Simulation summary

When the etch step (*Si)2(*SiH)Si(CH3) + HF(g) → (*Si)2SiF(CH3) + *SiH2 (HF breaking the Si-Si dimer bond) on H-terminated Si(100)-(2×1) (one H per dimer atom) (simulation cell of 1.18 nm²) is calculated with r2SCAN+rVV10 (remark: not checked against measurements), the E_ads = E(surface + reactant) − E(surface) − E(reactant) is -0.20 eV and the reaction energy from separated reactants to product is -1.20 eV.
When the reaction O-H* + SiH3(NMe2) → O-SiH3* + HNMe2 (first ligand exchange) on a-SiO2 with 4.1 OH/nm² (A = 1.45 nm² per surface cell) is calculated with HSE06-D3(BJ)//r2SCAN+rVV10 (remark: not checked against measurements; one patch of a glass that a learned potential made), the adsorption energy before reaction, E(adsorbed) − E(separated) is -0.88 eV, the net reaction energy including product desorption, from separated reactants to separated products is -0.58 eV, the best-site reaction energy including product desorption, from separated reactants to separated products (best of the sites found) is -0.78 eV, the ΔE_rxn from the separated reactants to the adsorbed products, prior to desorption is -1.25 eV and the product desorption energy is 0.67 eV.